Calculated properties

hexagonal Zn₃Pt₂NiZr₃ (P6̄2m) by DFT (r2SCAN) => magnitude of e²qQ/h at the Ni site 4.35 MHz, highest Ni NQR frequency 2.18 MHz, electric field gradient V_zz at Zn 0.58 ×10²¹ V/m², quadrupole asymmetry parameter for zinc 0.76, magnitude of e²qQ/h at the Zn site 1.70 MHz, highest Zn NQR frequency 0.467 MHz
orthorhombic Ga₂Zr (Imma) by DFT (r2SCAN) => formation energy per atom -0.6 eV per atom